Measurements on Sb2S3 (Pnma) find a formation enthalpy of -36 kcal/mol, or -0.312 eV/atom (298 K).
Q: What does HSE06+D3 give for stibnite (Sb₂S₃)?
A: The formation energy per atom is -0.30 eV atom⁻¹.

Q: What does r2SCAN+D4 give for KSbSe2 (space group P-1)?
A: The formation energy per atom is -0.80 eV atom⁻¹.

As measured, PbO (P4/nmm) has a formation enthalpy of -219.1 kJ/mol (red tetragonal).
Q: What does r2SCAN+rVV10 give for PbO (space group P4/nmm)?
A: The formation energy per atom is -1.27 eV atom⁻¹.

In experiments on RuO2 (P42/mnm), the formation enthalpy is -72 kcal/mol (298 K).
Task: estimate the RPA result for RuO₂ (space group P4₂/mnm) (r2SCAN-optimized structure).
Answer: formation energy per atom -1.01 eV atom⁻¹